HSE06 hybrid DFT run on CaWO4 (calcium tungstate) (I41/a, no. 88) finished: theoretical widest gap near the Fermi level = 5.829 eV, theoretical gap between filled and empty levels = 5.829 eV